Calculated properties

Compound; Space group; System; Method; Result
RhSi2; C2/m; Au substituting for Rh (site 2 of 2), 1 in 12; r2SCAN; D(E) averaged from about 0.4 eV below to about 0.4 eV above EF 0.215 states/eV per atom
rhombohedral ZrSHBr; No. 160; ultrathin sheet, 1 layer; r2SCAN+D3(BJ); "thickness d from the bottommost to the topmost atom 3.526 Å; length of lattice vector a 3.553 Å"
orthorhombic HfAgYS4; No. 74; neutral antisite S on the Hf sublattice (S_{Hf}), 28-atom cell, from the pure elements; PBEsol; ΔEf 6.65 eV
rhombohedral Cu2NiSr; No. 166; -; HSE06; "D(E) averaged from about 0.2 eV below to about 0.2 eV above EF 0.366 states/eV per atom; mean carrier speed at the Fermi energy 6.755 10⁵ m/s"
monoclinic molybdenum diarsenide (MoAs2); No. 12; (110) facet, 12.1 Å film; TASK; D(E) averaged from about 0.2 eV below to about 0.2 eV above EF 0.514 states/eV per atom
HfGeO4; I41/amd; -; SevenNet-l3i5 (machine-learned potential); formation energy -2.60 eV per atom
orthorhombic Sn3SiO8; No. 71; neutral Sn monovacancy (V_{Sn}) (site 1 of 2), 36-atom cell, from the pure elements; PBEsol; ΔEf 11.35 eV
tetragonal AlPt6Mg; No. 123; neutral Pt monovacancy (V_{Pt}) (next to 4 Al and 8 Pt), 32-atom cell; rev-vdW-DF2; D(E) averaged from about 0.4 eV below to about 0.4 eV above EF 0.695 states/eV per atom